With transition-state theory on RPBE with PBEsol's prefactor, we obtain for a single In adatom at an A step (with a square microfacet) of Pd(111) (remark: the same calculation in r2SCAN+rVV10 missed its lab check on barriers; the slab's magnetism may be an artefact; the prefactor is assumed, and may be tenfold off) a per-path rate constant for interlayer exchange down the step at 25 °C of 64000 s⁻¹, a per-path rate constant for interlayer exchange down the step at 100 °C of 1.9e+06 s⁻¹, a per-path rate constant for interlayer exchange down the step at 250 °C of 9.4e+07 s⁻¹ and a per-path rate constant for interlayer exchange down the step at 400 °C of 8e+08 s⁻¹.